First-principles data

Calculations on Lu3Zr [Pm-3m] with rSCAN (remark: doubtful) yield a ⟨v_F⟩ of 2.250 10⁵ m/s. With AM05, we obtain for indium (In) [Cmcm] (remark: doubtful) a ⟨v_F⟩ of 13.33 10⁵ m/s and an E − E(I4/mmm) of 4.74 meV atom⁻¹. With LDA (VWN), we obtain for LaScS2 [R3m] (remark: doubtful) a ⟨v_F⟩ of 3.383 10⁵ m/s. Calculations on iron monosilicide (FeSi) [Pm-3m] ((110) biaxial strain, ε_∥ = +2%, ε_⊥ = 0) with TM (remark: doubtful) yield a ⟨v_F⟩ of 1.678 10⁵ m/s. With HSE06, we obtain for Ir2ZnSi [P4/mmm] (remark: doubtful) a ⟨v_F⟩ of 6.831 10⁵ m/s. Calculations on ordered YTe0.5S0.5 [R3m] with r2SCAN yield a ⟨v_F⟩ of 3.237 10⁵ m/s. With LDA, we obtain for AgAuIn2 [P4/mmm] (at 10 GPa) (remark: doubtful) a ⟨v_F⟩ of 10.52 10⁵ m/s. With r2SCAN, we obtain for Ag3Cu [P4/mmm] (remark: doubtful) a ⟨v_F⟩ of 10.50 10⁵ m/s. Calculations on omega-phase titanium with PBEsol yield a ⟨v_F⟩ of 2.334 10⁵ m/s. Calculations on β-zirconium monosilicide (+2% isotropic strain within the (010) plane) with PBEsol (remark: doubtful) yield a ⟨v_F⟩ of 4.261 10⁵ m/s. Calculations on W2RuPt [P4/mmm] with SOGGA yield a ⟨v_F⟩ of 6.356 10⁵ m/s, a directionally averaged bare plasma frequency of 6.367 eV, an in-plane Drude plasma frequency of 6.508 eV, a bare c-axis plasma frequency ω_p,c of 6.075 eV, a mean ρ_0 × λ over crystal directions of 8.646 10⁻¹⁶ Ω m² and a resistivity–mean free path product in the basal plane of 8.367 10⁻¹⁶ Ω m². Calculations on alpha-Ta2C [P-3m1] with OFR2 (remark: doubtful) yield a ⟨v_F⟩ of 4.240 10⁵ m/s. With r2SCAN, we obtain for YZrInGa [P4mm] (remark: doubtful) a ⟨v_F⟩ of 3.233 10⁵ m/s. Calculations on SnAuAgIn [I-4m2] with LDA (remark: doubtful) yield a ⟨v_F⟩ of 9.497 10⁵ m/s. With optB88-vdW, we obtain for AlPt [Pm-3m] (at the lattice parameters of ScPt) (remark: doubtful) a ⟨v_F⟩ of 8.769 10⁵ m/s. Calculations on Sc2RuPt [P4/mmm] with PBEsol (remark: doubtful) yield a ⟨v_F⟩ of 5.031 10⁵ m/s. With rVV10, we obtain for Cd2ScGe [P4/mmm] (remark: doubtful) a ⟨v_F⟩ of 6.871 10⁵ m/s. Calculations on B2 MnPd [Pm-3m] (-1.2% biaxial strain in the (001) plane) with PBEsol (remark: not the ground state; doubtful) yield a ⟨v_F⟩ of 4.906 10⁵ m/s and a strain energy E_s of -1.764 meV atom⁻¹. Calculations on B11 TiAg [P4/nmm] with LDA (remark: doubtful) yield a ⟨v_F⟩ of 3.626 10⁵ m/s. Calculations on ordered W0.5Mo0.5Al [Pm] (at the lattice parameters of WMoNi2) with r2SCAN (remark: doubtful) yield a ⟨v_F⟩ of 5.520 10⁵ m/s. With LDA, we obtain for ScAgZnAl [F-43m] a ⟨v_F⟩ of 7.966 10⁵ m/s, a G_H of 40.50 GPa, a VRH Young's modulus of 108.3 GPa, an elastic stiffness constant C11 of 136.3 GPa, an elastic stiffness constant C12 of 98.26 GPa and an elastic stiffness constant C44 of 66.73 GPa. Calculations on W2RuNi [Pmm2] (+1% uniaxial strain parallel to [001]) with HSE06 yield a ⟨v_F⟩ of 4.325 10⁵ m/s, a strain energy E_s of 1.567 meV atom⁻¹ and a tension-positive uniaxial stress of 3.694 GPa. With HSE06, we obtain for CaLuGaSi [Amm2] (remark: doubtful) a ⟨v_F⟩ of 3.468 10⁵ m/s. Calculations on Au2AgGa [I4/mmm] (at the lattice parameters of Pt2AgGa) with MS2 (remark: doubtful) yield a ⟨v_F⟩ of 11.98 10⁵ m/s. Calculations on L12 Ni3Ge with MS-PBEl yield a ⟨v_F⟩ of 1.571 10⁵ m/s. With r2SCAN, we obtain for ordered Mg0.5Zn0.5Ag [P4/mmm] (remark: doubtful) a ⟨v_F⟩ of 13.23 10⁵ m/s. Calculations on SrYAg2 [P4/mmm] (at the lattice parameters of SrCaAg2) with PBEsol yield a ⟨v_F⟩ of 4.272 10⁵ m/s, a directionally averaged bare plasma frequency of 4.611 eV, an in-plane Drude plasma frequency of 4.734 eV, a bare c-axis plasma frequency ω_p,c of 4.354 eV, a mean ρ_0 × λ over crystal directions of 11.66 10⁻¹⁶ Ω m² and a resistivity–mean free path product in the basal plane of 11.23 10⁻¹⁶ Ω m². Calculations on NbWPd2 [Pmmm] with r2SCAN (remark: doubtful) yield a ⟨v_F⟩ of 4.291 10⁵ m/s. Calculations on CaRuAs [P-6m2] with r2SCAN (remark: doubtful) yield a ⟨v_F⟩ of 3.632 10⁵ m/s. Calculations on Co3Ni [Pm-3m] (at 6 GPa) with PBEsol (remark: doubtful) yield a ⟨v_F⟩ of 2.942 10⁵ m/s. With WC, we obtain for PdNiAuIn [Pmmm] (-1% isotropic strain within the (001) plane) (remark: doubtful) a ⟨v_F⟩ of 4.028 10⁵ m/s. Calculations on Cu2AgZn [Pm] with LDA (remark: doubtful) yield a ⟨v_F⟩ of 10.12 10⁵ m/s.